{"formula": "a shorted capacitor of polar (Pca21) Hf0.5Zr0.5O2 (001) between Mo(110) electrodes", "case": "8 cation planes thick, ordered alloy, bcc Mo strained to fit the film, abrupt single-domain model, polarization counted from cubic fluorite, with 1 O added for each outermost cation at its top interface, polarized toward the top interface, at the interface that the polarization points away from", "xc": "r²SCAN+rVV10", "remark": "not checked against measurements", "areal density of contacts from the film's O to the electrode's Mo [per nm²]": 18.9, "shortest length of contacts from the film's O to the electrode's Mo [Å]": 2.07, "mean length of contacts from the film's O to the electrode's Mo [Å]": 2.19, "areal density of contacts from the film's Zr to the electrode's Mo [per nm²]": 13.9, "shortest length of contacts from the film's Zr to the electrode's Mo [Å]": 2.94, "mean length of contacts from the film's Zr to the electrode's Mo [Å]": 3.41}